Computed values

Co$_{4}$MoHf [No. 216] was studied in DFT (r2SCAN), where its absorption of a small sphere in water (400 to 700 nm) equals 10 μm²/μm³ and its absorption of a small sphere in water (700 to 1350 nm) equals 3.3 μm²/μm³.
AlCaSr$_{2}$O$_{4}$F [No. 69] was studied in DFT (r2SCAN), where its mean electron effective mass equals 0.44 m_e.
Au$_{2}$Li$_{2}$RbSb$_{2}$ [No. 166] was studied in r2SCAN+rVV10, where its absorption of a small sphere in water (400 to 700 nm) equals 22 μm²/μm³ and its absorption of a small sphere in water (700 to 1350 nm) equals 6.8 μm²/μm³.
CoTaGe [No. 62] was studied in DFT (r2SCAN), where its absorption of a small sphere in water (400 to 700 nm) equals 12 μm²/μm³ and its absorption of a small sphere in water (700 to 1350 nm) equals 3.9 μm²/μm³.
Ru$_{2}$SrO$_{8}$ [No. 148] was studied in hybrid DFT (HSE06), where its computed least direct gap equals 1.38 eV.
Within DFT (r2SCAN), TaTlNa$_{2}$O$_{4}$ [No. 121] is found to have an electron density of states mass of 1.7 m_e, an effective density of conduction states at 300 K of 5.7e+19 per cm³, a distance to the next conduction band of 1.27 eV, a hole mass of 2.5 m_e, a hole density of states mass of 7.9 m_e and an effective density of valence states at 300 K of 5.6e+20 per cm³.
IrLaB [No. 64] was studied in DFT (r2SCAN), where its nearest neighbours (Ir–B) equals 2.04 Å and its nearest neighbours (La–B) equals 3.12 Å.
Within DFT (r2SCAN), La2Au4Ga3Si [P-4m2] is found to have a shear modulus of 36.7 GPa, a Young's modulus of 98.6 GPa, a Poisson ratio of 0.34, a density of 10.5 g/cm³, a hydrostatic bulk modulus of 104 GPa and a universal anisotropy index of 0.37.
MgTlNaF$_{6}$ [No. 102] was studied in hybrid DFT (HSE06), where its computed band gap equals 5.5 eV.
Within r2SCAN+SOC, Ti4VN [Cmc21] is found to have an orbital moments (spins along c, V) of -0.024 μB and an orbital moments (spins along a, V) of -0.023 μB.
Within DFT (r2SCAN), ZrY$_{5}$As$_{6}$ [No. 12] is found to have a width of hyperbolic range of 0.00 eV and a mean interband ε2 from 800 to 2500 nm of 3.8.
Within r2SCAN+U+rVV10, MnTl$_{2}$NaBr$_{5}$ [No. 36] is found to have a Curie Weiss temperature of 2.6 K.